First-principles data

Ru(CH2CHCHCH2)(CO)3* dissociation into Ru(CO)3* and CH2CHCHCH2* on O-precovered Ru(0001) (10.1 O/nm²), supercell area of 1.59 nm² | rev-vdW-DF2 (remark: this method missed its lab check on clean surfaces' barriers; a ligand is bound by another atom than usual; the barrier may be too high, as the path starts above the reactants' lowest state; only an estimate, as no saddle converged) | E_TS − E_IS, with the adsorbed reactant as initial state: 0.79 eV
the reaction Zr(CH3O)(MeCp)2(CH2)* → Zr(CH3O)(MeCp)2* + CH2* on Si-terminated ZrSi2(021) (axes c < a < b) | RPBE//rev-vdW-DF2 | E_TS − E_IS, with the adsorbed reactant as initial state: 0.92 eV
reaction Al(CH3CH(CH2)CH3)2(Cp)* → Al(CH3CH(CH2)CH3)2* + (Cp)* on Al/Cu-terminated η2-CuAl(001) (axes b < c < a) | r²SCAN+rVV10//rev-vdW-DF2 (remark: the same calculation in rev-vdW-DF2 missed its lab check; an adsorbate's ring lies on the surface, and has nearly left its metal) | E_TS − E_IS, with the adsorbed reactant as initial state: 0.30 eV
Si3H8(ads) → SiH3SiHSiH3(ads) + H(ads) on iPr-amd-precovered (1.3 nm⁻²) Co/Si-terminated CoSi(100), 1.56 nm² cell, iPr-amd: N,N'-diisopropylacetamidinate | optB88-vdW//rev-vdW-DF2 (remark: the same calculation in rev-vdW-DF2 missed its lab check on clean surfaces' barriers; an adsorbate has partly split; an adsorbed state may be short-lived; it may split as it lands) | E_TS − E_IS, with the adsorbed reactant as initial state: 0.26 eV